When a two-dimensional (2D) nanosheet of Al2PCl (space group Pmn21) (2L) is calculated with HSE06@PBE, the electron affinity is 5.15 eV.
We ran optB88-vdW on a two-dimensional (2D) nanosheet of AgNO2 (space group Imm2) (3L) and found that its electron affinity is 5.69 eV.
When a sheet of beta-GaS (space group P63/mmc) (2 layers) is calculated with DFT (LDA), the electron affinity is 4.10 eV.
We ran LAK on ordered InP0.8As0.2 (space group R3m) and found that its calculated widest gap near the Fermi level is 1.427 eV and its calculated gap between filled and empty levels is 1.427 eV.
When NaAgSc2Te4 (space group P4/mmm) is calculated with DFT (LDA), the density of states within about 0.4 eV of the Fermi level is 0.295 states/eV per atom.
When an As_{Si} center in fluorite-type CoSi2 (1-in-16 replacement) is calculated with DFT (PBE), the density of states within about 0.4 eV of the Fermi level is 0.317 states/eV per atom.
We ran WC on ordered Ga0.5Al0.5P (space group P3m1) and found that its hole mass (harmonic mean over directions) is 0.321 m_e.
When a neutral Va_{Ge} center (next to 1 Ge and 3 Si) in ordered Si0.5Ge0.5 (space group P-3m1) (-1.2% biaxial strain in the (0001) plane, 32-atom supercell) is calculated with PBEsol0 (remark: doubtful), the net spin moment of the cell is 0.000 μB.